bare MgO(100) surface, ordered monolayer of the phosphonic acid C4H11O3P (R-PO(OH)2 → RPO3H* + H*, R = butyl, H* on a surface anion), 3.25 molecules per square nanometre, with 2 in the computational cell by rev-vdW-DF2 (remark: this kind of calculation missed its lab check; such changes were mostly too negative) => change in work function on coating (the step in the vacuum level, with no band bending) 0.99 eV
bare rutile SnO2(110), ordered monolayer of the sulfonic acid C8H18O3S (R-SO3H → RSO3* + H*, R = octyl, H* on a surface anion), 3.11 molecules per square nanometre, with 2 in the computational cell by optB88-vdW on rev-vdW-DF2 geometries (remark: this kind of calculation missed its lab check; sensitive to the slab's thickness; such changes were mostly too negative) => change in work function on coating (the step in the vacuum level, with no band bending) -1.28 eV